Relaxed structures from a DFT study of the reaction C4H10N* + H2 → BuNH2 + H* at a full inhibitor layer of butylamine (bound by BuNH2 → C4H10N* + ½ H2; 2.5 per nm²) on bare Ru(0001)

They can include metastable forms and reference structures, such as a clean host or a free molecule. Learned potentials proposed many of the starting structures, and made any amorphous part.

A slab (C12H31N3Ru100), relaxed in r2SCAN+rVV10 with the first 50 atoms held:
146
Lattice="13.485 0 0 -6.7425 11.6784 0 0 0 27.5" pbc="T T F"
Ru 0 1.557 6
Ru 2.697 1.557 6
Ru 5.394 1.557 6
Ru 8.091 1.557 6
Ru 10.788 1.557 6
Ru -1.348 3.893 6
Ru 1.348 3.893 6
Ru 4.045 3.893 6
Ru 6.742 3.893 6
Ru 9.44 3.893 6
Ru -2.697 6.228 6
Ru 0 6.228 6
Ru 2.697 6.228 6
Ru 5.394 6.228 6
Ru 8.091 6.228 6
Ru -4.045 8.564 6
Ru -1.348 8.564 6
Ru 1.348 8.564 6
Ru 4.045 8.564 6
Ru 6.742 8.564 6
Ru -5.394 10.9 6
Ru -2.697 10.9 6
Ru 0 10.9 6
Ru 2.697 10.9 6
Ru 5.394 10.9 6
Ru 1.348 0.779 8.126
Ru 4.045 0.779 8.126
Ru 6.742 0.779 8.126
Ru 9.44 0.779 8.126
Ru 12.136 0.779 8.126
Ru 0 3.114 8.126
Ru 2.697 3.114 8.126
Ru 5.394 3.114 8.126
Ru 8.091 3.114 8.126
Ru 10.788 3.114 8.126
Ru -1.348 5.45 8.126
Ru 1.348 5.45 8.126
Ru 4.045 5.45 8.126
Ru 6.742 5.45 8.126
Ru 9.44 5.45 8.126
Ru -2.697 7.786 8.126
Ru 0 7.786 8.126
Ru 2.697 7.786 8.126
Ru 5.394 7.786 8.126
Ru 8.091 7.786 8.126
Ru -4.045 10.121 8.126
Ru -1.348 10.121 8.126
Ru 1.348 10.121 8.126
Ru 4.045 10.121 8.126
Ru 6.742 10.121 8.126
Ru 10.789 1.553 10.241
Ru -1.343 3.892 10.243
Ru 6.749 3.893 10.245
Ru -2.696 6.228 10.249
Ru 5.39 6.231 10.248
Ru -4.047 8.56 10.249
Ru 1.355 8.559 10.239
Ru 4.045 8.559 10.248
Ru -2.695 10.899 10.232
Ru 2.695 10.903 10.247
Ru 5.395 10.91 10.25
Ru -0.006 1.554 10.253
Ru 2.701 1.557 10.261
Ru 5.395 1.554 10.251
Ru 8.094 1.559 10.252
Ru 1.342 3.886 10.252
Ru 4.043 3.897 10.253
Ru 9.433 3.896 10.26
Ru 0.001 6.225 10.254
Ru 2.696 6.236 10.251
Ru 8.093 6.227 10.253
Ru -1.355 8.57 10.251
Ru 6.748 8.562 10.258
Ru -5.397 10.9 10.252
Ru -0.014 10.899 10.258
Ru 1.351 0.783 12.344
Ru 4.043 0.801 12.289
Ru 6.747 0.781 12.342
Ru 9.452 0.776 12.291
Ru -0.01 3.134 12.29
Ru 2.728 3.108 12.284
Ru 5.367 3.132 12.295
Ru 8.096 3.12 12.312
Ru 10.795 3.124 12.298
Ru -1.366 5.449 12.294
Ru 4.07 5.419 12.289
Ru 6.734 5.45 12.326
Ru 9.461 5.461 12.329
Ru -2.7 7.765 12.299
Ru -0.024 7.781 12.273
Ru 5.421 7.787 12.299
Ru 8.091 7.787 12.306
Ru -4.046 10.097 12.29
Ru 1.37 10.122 12.274
Ru 4.039 10.121 12.291
Ru 6.748 10.081 12.281
Ru 12.123 0.78 12.369
Ru 1.351 5.444 12.352
Ru 2.703 7.798 12.366
Ru -1.356 10.122 12.372
H 8.089 4.671 13.394
C 12.233 0.641 14.534
N 6.711 0.709 14.518
N 1.205 0.764 14.523
H 10.857 3.1 14.549
N 1.433 5.579 14.532
C 2.55 7.774 14.531
C -1.094 10.161 14.527
H 5.373 7.747 14.559
H -3.908 9.91 14.583
H 1.541 8.183 14.708
H -0.059 9.79 14.659
H 5.638 11.239 14.707
H 7.616 0.34 14.803
H 10.095 0.625 14.777
H 6.662 1.67 14.844
H -0.035 2.411 14.827
H 3.476 5.833 14.844
H 0.541 5.978 14.818
H 3.606 9.642 14.772
H -5.453 11.47 14.811
H 4.685 0.402 14.852
H 2.03 1.249 14.865
H 1.456 4.623 14.874
H -2.023 8.243 14.885
C -0.03 1.342 15.091
C 2.549 6.367 15.095
C -1.115 11.568 15.095
C 10.97 1.046 15.301
C 3.529 8.673 15.294
C -1.995 9.237 15.353
C 10.774 2.539 15.498
C 4.919 8.095 15.504
C -3.419 9.73 15.558
H 9.788 2.77 15.906
H 5.603 8.837 15.921
H -4.029 8.986 16.074
H -3.454 10.662 16.129
H 0.006 1.275 16.194
H 11.526 2.968 16.166
H 2.469 6.379 16.198
H 4.909 7.229 16.17
H -1.02 11.555 16.196
H 10.976 0.565 16.294
H 3.107 8.912 16.285
H -1.543 9.09 16.348
